Computed values

Compound & Symmetry & Method & Absorption of a small sphere in water (400 to 700 nm) [μm²/μm³] & Absorption of a small sphere in water (700 to 1350 nm) [μm²/μm³] \\
\hline
Sc-Mg-Ir-Pt compound ScMgIrPt & P4mm & r²SCAN & 23 & 3.0 \\
ordered TiGa$_{0.2}$Al$_{0.8}$ & P4/mmm & r²SCAN & 16 & 7.1 \\